DFT results

tetragonal NaCa2SbO (No. 123), at the lattice parameters of NaCa2AsO by B3PW91 -> theoretical direct band gap 1.584 eV
orthorhombic YNaSSe (No. 65) by evGW0@PBEsol -> theoretical direct band gap 3.150 eV
CsRbCaH4 (I4mm) by r2SCAN+D4 -> theoretical direct band gap 3.557 eV
rhombohedral Cd2Be4S5Se (No. 160) by HSE06 -> theoretical direct band gap 2.925 eV
monoclinic K3NaZn2Se4 (No. 8) by r2SCAN+rVV10+SOC -> theoretical direct band gap 2.535 eV
LiSi2P3 (Imm2) by HSE06 -> theoretical direct band gap 0.763 eV
tetragonal barium aluminum sulfide (BaAl2S4) (No. 97) by r2SCANh -> theoretical direct band gap 4.885 eV [measured: BaAl2S4 (cubic, Pa-3): band gap = 4.1 eV]
Cs2AgAs (Cmcm), +4.5% biaxial strain in the (001) plane by HSE06 -> theoretical direct band gap 1.612 eV
trigonal SrMg2H6 (No. 162) by r2SCAN -> theoretical direct band gap 3.425 eV
trigonal Al6NP5 (No. 156) by PBEsol -> theoretical direct band gap 0.669 eV
monoclinic aluminum orthotantalate (AlTaO4) (No. 13) by HSE06 -> theoretical direct band gap 5.523 eV
AlNbO4 (F-43m), on the lattice of AlVO4 by r2SCAN -> theoretical direct band gap 5.710 eV
orthorhombic NaBiHf2O6 (No. 44) by HSE06 -> theoretical direct band gap 4.600 eV
NaTe (P63/mmc), on the lattice of NaSe by LDA (remark: doubtful: the gap is so narrow that the bands may be crossed or inverted) -> theoretical direct band gap 0.085 eV
tetragonal InAl2BN4 (No. 111), +2% biaxial strain parallel to (001) by HSE06 -> theoretical direct band gap 3.082 eV
trigonal BeZn2Se3 (No. 156), under 1 GPa by GW (G0W0 from HSE06) -> theoretical direct band gap 3.647 eV